Calculated properties

With MACE-MPA-0 (machine-learned potential), we obtain for ScInO3 in #161 (+0.5% isotropic strain within the (10-10) plane) a strain energy of 0.496 meV per atom and a mean in-plane stress (negative in compression) of 1.255 GPa. Calculations on a freestanding sheet of GeSb2STe3 (-1.5% in-plane uniaxial strain perpendicular to the shortest lattice vector) with PET-OMat-S (machine-learned potential) yield a strain energy of 0.730 meV per atom and a uniaxial stress as force per unit width (positive for tension) of -0.689 N/m. Calculations on wurtzite gallium(III) nitride (-1% isotropic strain within the (0001) plane) with rSCAN yield a strain energy of 3.694 meV per atom and a mean in-plane stress (negative in compression) of -4.786 GPa. With r2SCAN, we obtain for wolframite-type ScNbO4 in P2/c (-1% biaxial strain in the (001) plane) a strain energy of 2.590 meV per atom and a mean in-plane stress (negative in compression) of -3.163 GPa. Calculations on ordered Mg0.5Hg0.5S in #160 (+3% isotropic strain within the (0001) plane) with vdW-DF-cx yield a strain energy of 12.51 meV per atom and a mean in-plane stress (negative in compression) of 2.720 GPa. With PBE, we obtain for ordered Ga0.5Al0.5As0.5Sb0.5 in #160 (-0.8% isotropic strain within the (0001) plane) a strain energy of 1.376 meV per atom and a mean in-plane stress (negative in compression) of -1.044 GPa. Calculations on YBa2Cu3O7 in Pmmm (+2.25% shear strain between [010] and [100]) with PET-OMat-S (machine-learned potential) yield a strain energy of 1.822 meV per atom and a σ_shear of 1.885 GPa. Calculations on Ag3Ni2In in P-6m2 (+2% biaxial strain in the (0001) plane, other dimensions held) with PBEsol (remark: doubtful) yield a strain energy of 9.523 meV per atom. Calculations on ordered InP0.5As0.5 in #8 (+2% uniaxial strain parallel to [100]) with MACE-MPA-0 (machine-learned potential) yield a strain energy of 2.405 meV per atom and a uniaxial stress (+ tensile, − compressive) of 1.360 GPa. Calculations on In2AlAsSb2 in #156 (-1.6% isotropic strain within the (0001) plane) with MACE-MPA-0 (machine-learned potential) yield a strain energy of 4.485 meV per atom and a mean in-plane stress (negative in compression) of -1.438 GPa. Calculations on ordered AlP0.5As0.5 in #156 (+3.6% isotropic strain within the (0001) plane) with PET-MAD-S 1.6 (machine-learned potential) yield a strain energy of 29.16 meV per atom and a mean in-plane stress (negative in compression) of 5.662 GPa. With EAM (force field), we obtain for C14 Laves phase TiFe2 (-1.6% isotropic strain within the (0001) plane) a strain energy of 7.255 meV per atom and a mean in-plane stress (negative in compression) of -5.623 GPa.